Calculated properties

v2-sregTM predicts that a neutral Ti vacancy (site 2 of 2) in WTi3Mo2C6 (space group C2/m) (36-atom cell) has a DOS within ~0.4 eV of E_F of 0.315 states/eV per atom.
TPSS predicts that the neutral V_N defect in rock salt ScN (supercell of 32 atoms) has a DOS within ~0.4 eV of E_F of 0.132 states/eV per atom.
r2SCAN predicts that the P_Te defect (4-fold site) in Rh₃Te₈ (space group R-3) (site fraction 1/24) has a DOS within ~0.4 eV of E_F of 0.279 states/eV per atom.
HSE03 gives the Nb_Ti defect (3-fold site) in Ti₄GaC₃ MAX phase (12.5% Nb doping) a DOS within ~0.4 eV of E_F of 0.237 states/eV per atom.
PBEsol predicts that ZrCuGa (space group Imm2) has a DOS within ~0.4 eV of E_F of 0.642 states/eV per atom.
LDA predicts that the Pb_Sb defect (site 1 of 2) in Ca₈Sb₅Te (space group I-4) (site fraction 1/10) (remark: doubtful: the average over energy may be far from the value at the Fermi level itself, and can even change the other way) has a DOS within ~0.4 eV of E_F of 0.360 states/eV per atom.
r2SCAN gives the neutral Cu_Ru defect in RuCuAl₄ (space group P4/mmm) (supercell of 24 atoms) a DOS within ~0.4 eV of E_F of 0.408 states/eV per atom.
optB88-vdW predicts that W₂MoCrN₄ (space group P-6m2) has a DOS within ~0.4 eV of E_F of 0.562 states/eV per atom.
TM predicts that In₃GaP₂Sb₂ (space group Pm) has a DOS within ~0.4 eV of E_F of 0.099 states/eV per atom.
PBEsol gives the S_I defect (2-fold site) in a sheet of PdTeI₂ (25% S doping) a DOS within ~0.4 eV of E_F of 0.531 states/eV per atom.
rev-vdW-DF2 predicts that the Pb_W defect in epsilon-Fe2N-type W₂C (site fraction 1/18) has a DOS within ~0.4 eV of E_F of 0.514 states/eV per atom.
r2SCAN gives TaIrCoAl (space group P4mm) a DOS within ~0.4 eV of E_F of 0.583 states/eV per atom.
optB88-vdW predicts that a neutral Sn vacancy (site 2 of 2) in TaSn4Se10 (space group P-3m1) (45-atom cell) (remark: doubtful: the cells may differ in a second way, such as a distortion that only some of them made, so their differences needn't come from the stated change) has a DOS within ~0.4 eV of E_F of 0.204 states/eV per atom.
LDA predicts that Au substituting for Ir in MgIrZn (space group Imma) (25% Au) has a DOS within ~0.4 eV of E_F of 0.427 states/eV per atom.
HSEsol gives the Pb_Sn defect in TiSnTaSe₆ (space group P3m1) (site fraction 1/4) a DOS within ~0.4 eV of E_F of 0.243 states/eV per atom.
r2SCAN predicts that Ag7In6 (space group R-3m) (remark: doubtful) has a DOS within ~0.4 eV of E_F of 0.328 states/eV per atom.
PBEsol predicts that the Li_Cu defect (site 3 of 3) in TiCu₃Zn₄ (space group P4/mmm) (site fraction 1/12) has a DOS within ~0.4 eV of E_F of 0.489 states/eV per atom.
HSE12s gives Zr₃ScCo₈Al₄ (space group Pm-3m) a DOS within ~0.4 eV of E_F of 0.384 states/eV per atom, a spin polarization near E_F of -15.28 % and a largest single-site spin moment (m_max) of 1.869 μB.
MS-PBEl gives MgAg₂TeSe₄ (space group Imma) a DOS within ~0.4 eV of E_F of 0.291 states/eV per atom.
PBEsol predicts that the neutral V_P defect (site 2 of 2) in Ga₅N₂P₂Sb (space group Cm) (supercell of 30 atoms) has a DOS within ~0.4 eV of E_F of 0.200 states/eV per atom.
LDA predicts that Hf6Zr2N (space group Fm-3m) has a DOS within ~0.4 eV of E_F of 1.091 states/eV per atom.
r2SCAN gives the Y_Pd defect in L12 FePd₃ (site fraction 1/24) a DOS within ~0.4 eV of E_F of 0.699 states/eV per atom, a spin polarization near E_F of -47.81 % and a largest single-site spin moment (m_max) of 3.604 μB.
r2SCAN gives the Ni_Pd defect (site 1 of 2) in Pd₂In (space group Pnma) (site fraction 1/16) a DOS within ~0.4 eV of E_F of 0.400 states/eV per atom.
HSE06 gives the O_N defect (site 1 of 3) in Ta₂Nb₄CN₅ (space group P-6m2) (site fraction 1/20) a DOS within ~0.4 eV of E_F of 0.176 states/eV per atom.
PBEsol gives the neutral V_Pd defect in PdAu₄In (space group C2/m) (supercell of 36 atoms) a DOS within ~0.4 eV of E_F of 0.321 states/eV per atom.
r2SCAN+SOC gives the neutral V_Pd defect in ScPd₂AgGa₂ (space group P-3m1) (supercell of 36 atoms) a DOS within ~0.4 eV of E_F of 0.438 states/eV per atom.
rev-vdW-DF2 predicts that the neutral Nb_Pt defect in Nb₄Pt (space group Fmmm) (supercell of 35 atoms) has a DOS within ~0.4 eV of E_F of 0.978 states/eV per atom.
optB88-vdW predicts that HfTi3Si4 (space group Pmc21) has a DOS within ~0.4 eV of E_F of 0.394 states/eV per atom.
TM gives CrFe₂Ni₅ (space group I4/mmm) a DOS within ~0.4 eV of E_F of 1.111 states/eV per atom, a spin polarization near E_F of -9.45 % and a largest single-site spin moment (m_max) of 2.478 μB.
r2SCAN+SOC gives Au substituting for Mg (14-fold site) in BaMg6Al2 (space group P4/mmm) (8.33% Au) a DOS within ~0.4 eV of E_F of 0.420 states/eV per atom.
r2SCAN predicts that the neutral V_Mo defect (next to 8 Mo) in NbMo₃ (space group P4/mmm) (supercell of 32 atoms) has a DOS within ~0.4 eV of E_F of 0.656 states/eV per atom.
PBEsol predicts that the P_N defect in H₄FeNBr₃ (space group P6₃) (site fraction 1/4) has a DOS within ~0.4 eV of E_F of 0.275 states/eV per atom, a spin polarization near E_F of -99.70 %, a total spin moment per cell of 16 μB and a largest single-site spin moment (m_max) of 3.466 μB.